Computed values

amorphous In-Ga-Zn-O (In:Ga:Zn = 10:1:1), In atom (bonded to 5 O; to 6 O without the defect; 1.91 Å from the defect) at an O vacancy holding one H (charge -1; as H on metal; the missing O was bonded to 4 In; nearest metals In at 1.7 Å, In at 1.9 Å, In at 2.2 Å, In at 3.1 Å and In at 3.7 Å) | DFT-r2SCAN (remark: not checked against measurements; a learned potential made the glass; it may ionize in a larger cell; metals trap two of the electrons, and in HSE06 such forms are almost never as stable as charge +1; without the cell's charged background, about 0.2 eV higher per unit of positive charge; with the core hole its sign may differ) | initial-state In 1s core-level shift (CLS) from the mean In binding energy in the defect-free film 0.19 eV | initial-state In 1s core-level shift (CLS) from the same atom's binding energy in the pristine structure 0.20 eV
InGaZnO₄ with an amorphous structure, In atom (bonded to 5 O; 3.70 Å from the defect) at an O vacancy (charge +2; the missing O was bonded to 1 In and 2 Zn; nearest metals In at 2.2 Å, Zn at 2.4 Å, Zn at 2.5 Å, Ga at 2.7 Å and Ga at 2.8 Å) | DFT-r2SCAN (remark: not checked against measurements; a learned potential made the glass; without the cell's charged background, about 0.2 eV higher per unit of positive charge; with the core hole its sign may differ) | initial-state In 1s core-level shift (CLS) from the mean In binding energy in the defect-free film 0.36 eV | initial-state In 1s core-level shift (CLS) from the same atom's binding energy in the pristine structure 0.29 eV
amorphous oxide of In and Zn in the atomic ratio 5:1, In atom (bonded to 5 O; 3.57 Å from the defect) at interstitial H (charge +1; as a hydroxyl; nearest metals In at 2.4 Å, In at 2.5 Å, In at 2.6 Å, In at 2.8 Å and In at 3.3 Å) | DFT-r2SCAN (remark: not checked against measurements; a learned potential made the glass; without the cell's charged background, about 0.2 eV higher per unit of positive charge; with the core hole its sign may differ) | initial-state In 1s core-level shift (CLS) from the mean In binding energy in the defect-free film 0.10 eV | initial-state In 1s core-level shift (CLS) from the same atom's binding energy in the pristine structure -0.03 eV
In₂O₃ with an amorphous structure, In atom (bonded to 6 O; 3.77 Å from the defect) at an O vacancy holding one H (charge +1; as H on metal; the missing O was bonded to 4 In; nearest metals In at 2.0 Å, In at 2.5 Å, In at 2.6 Å, In at 3.0 Å and In at 3.7 Å) | DFT-r2SCAN (remark: not checked against measurements; a learned potential made the glass; without the cell's charged background, about 0.2 eV higher per unit of positive charge; with the core hole its sign may differ) | initial-state In 1s core-level shift (CLS) from the mean In binding energy in the defect-free film -0.27 eV | initial-state In 1s core-level shift (CLS) from the same atom's binding energy in the pristine structure 0.07 eV